Computed values

With r²SCAN+rVV10, we obtain for SrRa₂I₆ in P3̄m1 a net moment of 0.00 μB/atom.
With r²SCAN+rVV10, we obtain for Cs2PbO2F2 in I4/mmm a net moment of 0.00 μB/atom.
With r²SCAN+U, we obtain for Mn₂Ca₅O₇ in P1̄ a net moment of 0.00 μB/atom.
With HSEsol, we obtain for K2Li2TiS4 in Ibam a net moment of 0.00 μB/atom.
With r2SCAN, we obtain for LiBeBO3 in P-6 a net moment of 0.00 μB/atom.
Calculations on EuIF in P4/nmm with r²SCAN+rVV10 (remark: the magnetic order is undecided) yield a net moment of 2.33 μB/atom.
With r2SCAN, we obtain for Zn2As2O7 in C2/m a net moment of 0.00 μB/atom.
Calculations on Fe₃TlK₂O₆ in C2/m with r2SCAN yield a net moment of 0.00 μB/atom.
With r2SCAN, we obtain for Ra2AcBiO6 in Fm-3m a net moment of 0.00 μB/atom.
With r2SCAN, we obtain for Hg₄Ti₂O in P3̄m1 a net moment of 0.00 μB/atom.
In experiments on YMnO3 (hexagonal, P63cm), the saturation moment per atom is 0.04 μB (in a saturating field, average per Mn over oxygen-deficient strained film on Al2O3 with coexisting ferromagnetic and antiferromagnetic regions, SQUID magnetometry). With r²SCAN+U, we obtain for yttrium manganate in R3 a net moment of 0.80 μB/atom.
With PBE, we obtain for ZnAuCa in Pnma a net moment of 0.00 μB/atom.
With HSE06, we obtain for Tl2HgSnTe4 in I-42m a net moment of 0.00 μB/atom.
Calculations on NbAlMn₂O₆ in R3 with r²SCAN+U yield a net moment of 0.00 μB/atom.
With r2SCAN, we obtain for RuMnP in Pnma a net moment of 0.00 μB/atom.
With r2SCAN, we obtain for KInI4 in I41/amd a net moment of 0.00 μB/atom.
With r2SCAN, we obtain for TlTaB2O6 in Cc a net moment of 0.00 μB/atom.
Calculations on TcP2O7 in Pa-3 with r2SCAN yield a net moment of 0.00 μB/atom.
Calculations on Al₃VO₁₂H₁₂ in P1 with r2SCAN (remark: the magnetic order is undecided) yield a net moment of 0.07 μB/atom.
With r²SCAN+U, we obtain for RuMnLaO₆ in P312 a net moment of 0.00 μB/atom.
With r²SCAN+rVV10, we obtain for PtCs₂Po₂ in Cmc2₁ a net moment of 0.00 μB/atom.
With r2SCAN, we obtain for Zr₃Y₄O₁₂ in R3 a net moment of 0.00 μB/atom.
Calculations on W₂Mn₃Co₃O₁₂ in P1 with r²SCAN+U (remark: the magnetic order is undecided) yield a net moment of 0.60 μB/atom.
Calculations on TaTi₂C₂ in Fddd with r2SCAN yield a net moment of 0.00 μB/atom.